Computed values

1. pristine copper (111) surface, one impact of a neutral 50 eV Ar atom, incident at 55° from the normal, on a line that passes 1.03 Å from Cu at the top and 1.82 Å from Cu at the top, slab at 0 K, at the moment of the greatest force on the projectile: PBEsol on r²SCAN geometries (remark: not checked against measurements; one trajectory, not a mean) potential energy (relative to the slab at rest and the projectile far away) 13.04 eV
2. initially bare tetragonal SrTiO3(001), SrO-ended, after replacing 0.8 O per nm² by 2 F each, reaction O(surface) + 2 HF(g) → 2 F(surface) + H2O(g), 1.21 nm² cell: rev-vdW-DF2//r²SCAN+rVV10 (remark: not checked against measurements) mean reaction energy (from zero up to this coverage) -2.58 eV
3. gas-phase protolysis Ir(cod)Cp + HI → Ir(cod)I + CpH, cod: 1,5-cyclooctadiene: ωB97X-D3(BJ) Ir-I distance (new bond in the first product) 2.57 Å, Ir-I Mayer bond order (new bond in the first product) 0.88, Hirshfeld charge on the Ir in the first product 0.19 e, H-C distance (new bond in the second product) 1.11 Å, H-C Mayer bond order (new bond in the second product) 0.92
4. α-Al2O3 (R-3c), Mo_i, charge +1, spin 1/2, about Ci symmetry, nucleus: Al with 6 O at 1.84 to 1.98 Å, 3.69 Å from the atom with the most spin, mean of 2 alike: HSE (remark: the isotropic part lacks core polarization) isotropic ²⁷Al hyperfine coupling a 3.13 MHz, axial ²⁷Al hyperfine coupling b (A∥ = a + 2b) 0.55 MHz
5. CoCl2(10-14) with a single CoCl2 unit added, reaction Co* + 2 Cl* + PEt3(g) → CoCl2(PEt3)(g) at the added Co atom (originally bonded to 4 Cl), 1.49 nm² cell: RPBE//r²SCAN+rVV10 (remark: not checked against measurements; another spin state is close in energy; its electronic state is in doubt) overall reaction energy per atom removed -0.85 eV
6. monoclinic HfO2, (H_i–S_O) defect complex, charge 0, spin 1/2, on the O site with 3 Hf at a mean 2.08 Å, about C1 symmetry, nucleus: Hf with 6 O at 2.05 to 2.26 Å, 1 H at 2.36 Å and 1 S at 2.57 Å, 2.36 Å from the atom with the most spin: DD-PBE0 on HSE06 geometries (remark: this charge is never the stable one; the isotropic part lacks core polarization) isotropic ¹⁷⁷Hf hyperfine coupling a -8.45 MHz, axial ¹⁷⁷Hf hyperfine coupling b (A∥ = a + 2b) -0.64 MHz
7. a-In-Zn-O (cation ratio In:Zn = 1:1), In atom (bonded to 5 O at 2.07 to 2.40 Å), defect-free, quenched sample 6: r²SCAN with semicore states (remark: such values missed their lab check, which had only other elements; a learned potential made the glass) quadrupole coupling C_Q of ¹¹⁵In 362 MHz
8. Si-site Hf near the boundary between SiO2 and polar-face 4H-SiC, 2.5 Å into the amorphous SiO2 from interface 2, the C face, (000-1), of 4H-SiC against SiO2, at a site bonded to 1 C + 3 O: HSE (remark: one site in one model; its rebonding leaves an atom further out short of a bond) net spin moment (charge state 0) 0.00 μB, length of the Hf atom's shortest bond, to O (charge state 0) 1.891 Å, intrinsic atomic orbital (IAO) charge of the Hf atom (charge state 0) 1.67 e
9. the reaction Ti(N(CH3)2)3(Cp)* → Ti(CH3NCH2)(N(CH3)2)2(Cp)* + H* on Si-terminated C54-TiSi2(111) precovered with 4.4 I per nm², 1.82 nm² cell: optB88-vdW//rev-vdW-DF2 (remark: the same calculation in rev-vdW-DF2 missed its lab check on clean surfaces' barriers; it binds differently on the clean surface) energy of the transition state less that on the clean surface, both relative to the gas 0.05 eV
10. MgAl2O4 spinel (Fd-3m), Ru on Mg's site: r²SCAN with HSE06 band edges zero phonon line (hole capture at charge 0) 3.62 eV, relaxation energy (hole capture at charge 0) 1.00 eV, mean phonon energy (hole capture at charge 0) 89 meV, lower bound on the Huang Rhys factor (hole capture at charge 0) 11.3, classical barrier to nonradiative capture (hole capture at charge 0) 1.70 eV, emission width at 300 K (hole capture at charge 0) 0.73 eV
11. CH3-terminated Si(111) (one CH3 per surface Si atom), O atom (in HO2Ru; bonded to Ru) of reacted RuO4 (split into HORu (with H from the slab, on C) and 3 × O (on Si)), coverage 0.87 per nm²: r²SCAN on r²SCAN+rVV10 geometries (remark: other products may be lower) Bader charge of O (ground state) -0.70 e
12. reaction Ru(Me-amd)2(CO)2* → Ru(Me-amd)2(CO)* + CO* on Al-terminated RuAl(100) precovered with 2.5 CH3 per nm², 1.61 nm² cell, Me-amd: N,N'-dimethylacetamidinate: RPBE//rev-vdW-DF2 (remark: the barrier may be far too high, as the path may not begin at the reactant's lowest pose; the saddle has no imaginary mode on a rigid slab; any barrier to entering the layer is left out; DFT didn't follow the whole path) energy of the transition state relative to the gas-phase reactant 1.31 eV
13. the aqueous equilibrium [Pt(OH)4(H2O)2] + C6H5N3 ⇌ [Pt(C6H5N3)(OH)4(H2O)] + H2O, ligand, in any protonation state: benzotriazole: LC-ωPBE-D3(BJ)/SMD//B3LYP-D4 with no outer waters (remark: not checked against measurements, and ωB97M-V/SMD's mean absolute error on binding constants is 9.3 log units) log10 of the equilibrium constant at 25 °C 8.0
14. amorphous In-Ga oxide (In:Ga = 2:1), In atom (bonded to 6 O; 2.75 Å from the defect) at interstitial H (charge +1; as a hydroxyl; nearest metals In at 2.6 Å, In at 2.6 Å, In at 2.8 Å, Ga at 2.8 Å and Ga at 3.0 Å): HSE06 on r²SCAN geometries (remark: such values missed their lab check, which had only other elements; a learned potential made the glass) quadrupole coupling C_Q of ¹¹⁵In 191 MHz
15. a 3-atom Pt cluster on monolayer MoTe2, unreacted with the surface: r²SCAN+rVV10 (remark: this method missed its lab check) energy of the heaped or upright form less the flat-lying form 0.05 eV
16. amorphous Si3N4 with 4.3 F and 4.3 NH per nm², surface Si atom (bonded to F and 3 N; 1.7 Å below the adsorbate-free surface's top heavy atom) beside adsorbed atomic O, coverage 0.86 per nm²: PBEsol ΔSCF on r²SCAN+rVV10 geometries (remark: its lab check passed, but had no case like this; one small patch, and a learned potential made the glass; the surface is metastable, as it has a lower form; a bond of the surface opens) core-level Si 2p3/2 binding energy (from the vacuum level of the adsorbate-free surface, calibrated to one measured line) 107.36 eV, core-level Si 2p3/2 binding-energy shift (relative to the substrate's own line) 0.50 eV
17. a-In-Ga-O (cation ratio In:Ga = 3:1), O atom (bonded to 4 In at 2.08 to 2.23 Å), defect-free, quenched sample 5: r²SCAN with semicore states (remark: such values missed their lab check; a learned potential made the glass; the sign means little, as η is near 1) quadrupole coupling C_Q of ¹⁷O 0.71 MHz
18. monoclinic ZrO2, Se_O, on the O site with 3 Zr neighbours at a mean 2.09 Å, net spin 1 μB at charge +3 and 0 μB at charge +2: r²SCAN (remark: it has rearranged away from the named sites; one charge is never the lowest (negative U); such values missed their lab check) emission width at 0 K (electron capture at charge +3) 0.51 eV
19. reaction Cu(hfac)(vtms)* → Cu(CF3C(O)CC(CF3)O)(vtms)* + H* on Al/Cu-terminated η2-CuAl(001) (axes b < c < a), hfac: hexafluoroacetylacetonate, vtms: vinyltrimethylsilane, SiC5H12: RPBE//rev-vdW-DF2 (remark: this method puts whole depositions too far uphill) reaction energy (each species adsorbed separately) 0.79 eV
20. bare (010) β-Ga2O3, C atom (bonded to 3 H and Si; one of 3 alike) of intact adsorbed SiMe3(NMe2), coverage 0.73 per nm²: PBEsol ΔSCF on r²SCAN+rVV10 geometries (remark: its lab check passed, but had no case like this; the surface is metastable, as it has a lower form) core-level C 1s binding energy (from the vacuum level of the adsorbate-free surface, calibrated to one measured line) 290.10 eV
21. Co(acac)3 adsorbed on Si-terminated CoSi2(111) precovered with 5.4 Cl per nm², 1.49 nm² cell, acac: acetylacetonate: optB88-vdW//rev-vdW-DF2 (remark: the same calculation in rev-vdW-DF2 missed its lab check on clean surfaces) adsorption energy (negative if bound) -1.44 eV, change in adsorption energy from the clean surface (positive if weaker) -0.36 eV
22. ZrC (Fm-3m), Pt migration by the vacancy mechanism, on Zr's site, paired with a vacancy of Zr: PBEsol on r²SCAN geometries (remark: the same calculation in r2SCAN missed its lab check; a lower path may be missing) activation energy of diffusion at a fixed vacancy concentration 3.07 eV
23. zinc-blende AlAs, (O_As–O_As) defect complex, charge +2, C2v symmetry, local vibrational mode: the 4th highest of 10 found about its light atoms, shared by the defect's O and O: r²SCAN (remark: further local modes may be missing) isotope shift of the harmonic wavenumber (¹⁸O in place of ¹⁶O at both of the defect's O) -16.6 cm-1
24. zinc-blende GaAs (F-43m), (V_Ga–Te_As) defect complex, charge 0, spin 1, about C3v symmetry, nucleus: As with 4 Ga at 2.45 to 2.48 Å, 4.12 Å from the atom with the most spin, mean of 6 alike: DD-PBE0 on HSE06 geometries (remark: the ground state is unsure; probably depends on the cell's size; the isotropic part lacks core polarization) isotropic ⁷⁵As hyperfine coupling a 4.37 MHz, axial ⁷⁵As hyperfine coupling b (A∥ = a + 2b) 8.50 MHz
25. Cl2 on clean hexagonal La2O3(0001), coverage 0.83 per nm², intact: r²SCAN+rVV10 (remark: not checked against measurements; partly dissociated, with a bond stretched by over 18%) adsorption energy (negative if bound) -1.23 eV
26. zircon-type ZrSiO4, La_Zr, charge +1, spin 1, about C1 symmetry, nucleus: O with 1 Si at 1.66 Å and 2 Zr at 2.23 to 2.29 Å, 5.67 Å from the atom with the most spin: r²SCAN on HSE06 geometries (remark: the defect's images may have set the spin's place; the sign means little, as η is near 1) quadrupole coupling eQVzz/h of ¹⁷O -3.21 MHz
27. SiC (P6_3mc), Si-site Ge at the Si-core 90° partial (Shockley type, basal plane), 4H polytype, Burgers vector 1/3⟨1-100⟩, line along ⟨11-20⟩, glide plane (0001), core structure: glide set, with the double-period reconstruction, one defect per 12.3 Å of line: HSE06 on r²SCAN geometries (remark: the same calculation in r2SCAN missed its lab check in Si) binding energy to the dislocation (positive if they attract, Fermi level 0.6 eV above the valence band) 0.27 eV, binding energy to the dislocation (positive if they attract, Fermi level 2.91 eV above the valence band) 0.26 eV
28. Si2CN4 (Aea2), Co_i: r²SCAN Bader charge of the Co atom (defect charge +2) 1.24 e, Bader charge of the Co atom (defect charge +1) 0.81 e, Bader charge of the Co atom (defect charge 0) 0.72 e, Bader charge of the Co atom (defect charge -2) 0.79 e, Bader charge of the Co atom (defect charge -3) 0.65 e
29. HfC (Fm-3m), Sc migration by the vacancy mechanism, on Hf's site, paired with a vacancy of Hf: PBEsol on r²SCAN geometries (remark: the same calculation in r2SCAN missed its lab check; a lower path may be missing) activation energy of diffusion at a fixed vacancy concentration 5.03 eV
30. Ir (Fm-3m), pair of substitutional titanium (replacing iridium) and interstitial hydrogen atoms, 108-site supercell, 2.04 Å apart, sharing 4 host neighbours, H beside 5 Ir: RPBE on rescaled r²SCAN geometries (remark: not checked against measurements) binding energy (positive if they attract) 0.147 eV
31. SiF2N(CH3)2 adsorbed on Si-terminated HfSi(210) (axes b < c < a): rev-vdW-DF2 net Bader charge on the adsorbate -0.71 e, work function change on adsorption (one adsorbate per 1.07 nm²) -0.12 eV, highest harmonic wavenumber of the adsorbate 3023 cm-1
32. SiFI3(ads) → SiFI2(ads) + I(ads) on Si-terminated Mo5Si3(110): rev-vdW-DF2 (remark: not checked against measurements) reaction energy (each species adsorbed separately) -2.09 eV